Simulation summary

Crystal, Space group, Case, Method, Calculated energy band gap [eV], measured
InNbTi2, P4/mmm, "(110) facet, t_film = 7.1 Å", r2SCAN+SOC, 0.00, -
AlPt2Y, R-3m, "(11-20) facet, t_film = 8.7 Å", rev-vdW-DF2, 0.00, -
GaAu, Pnma, "(110) facet, t_film = 6.2 Å", PBEsol, 0.00, "bulk GaAu (B31, Pnma): band gap = 0 eV (a metal, no gap)"
Al2Cu3Ag, P3m1, "(11-20) facet, t_film = 8.2 Å", PBEsol, 0.00, -
GaAl2Li3O6, C2/m, -, HSE06, 7.09, -
InPd, C2/m, -, HSE06, 0.00, "InPd (B2, Pm-3m): band gap = 0 eV (a metal, no gap)"
tetragonal double perovskite WZnSr2O6, -, "(100) facet, t_film = 11.1 Å", HSE12s, 4.18, -
GaHg2AgSe4, I-42m, -, PBE0-1/3, 1.65, -